Simulation summary

## Sr16RuV7O32 (C2/m)
r²SCAN+U results
theoretical band gap: 0.30 eV

## LiMnVO4 (Cmcm)
r²SCAN+U results
theoretical band gap: 2.49 eV

## Rh7WSe36Cl24 (P1)
HSE06 hybrid DFT results
theoretical band gap: 1.57 eV

## SrSn3Se4 (Cmmm)
HSE06 hybrid DFT results
theoretical band gap: 0.06 eV

## Sr5Ge3 (I4/mcm)
r²SCAN+rVV10 results
theoretical band gap: 0.00 eV

## MgSeO3 (Pnma)
r2SCAN meta-GGA results
theoretical band gap: 4.63 eV

## Na5Ag3S4 (Pccm)
DD-r²SCANH with spin-orbit coupling results
theoretical band gap: 3.39 eV

## LuBiO2 (R-3m)
HSE06 with spin-orbit coupling results
theoretical band gap: 0.00 eV

## LiCaAs (Pnma)
r²SCAN+rVV10 results
theoretical band gap: 1.49 eV

## K2SO3 (P-3m1)
r2SCAN meta-GGA results
theoretical band gap: 5.36 eV

## Mg3Hg12VSe16 (R3m)
r²SCAN+rVV10 results
theoretical band gap: 0.00 eV

## Ba3Ca2Si2N6 (C2/c)
HSE06 hybrid DFT results
theoretical band gap: 2.63 eV